The 36 Zn atoms in amorphous mixed oxide of indium, gallium and zinc in the atomic proportions 1:1:2 (melt-quench model no. 7, without defects) was studied in r2SCAN (remark: not checked against measurements; a learned potential made the glass), where its mean initial-state ΔEB(Zn 1s) for the 33 sites with Zn–O coordination number 4 (zero at the mean of all Zn sites) equals -0.03 eV.
The 12 Zn atoms in amorphous In-Ga-Zn oxide (In:Ga:Zn = 3:2:1) (defect-free, quenched sample 7) was studied in r2SCAN (remark: not checked against measurements; a learned potential made the glass), where its mean initial-state ΔEB(Zn 1s) for the 10 sites with Zn–O coordination number 4 (zero at the mean of all Zn sites) equals 0.10 eV.